Sb$_{2}$POCl (100) in P4/nmm, thickness t = 7.8 Å / PBE+D3(BJ) / theoretical band gap: 0.54 eV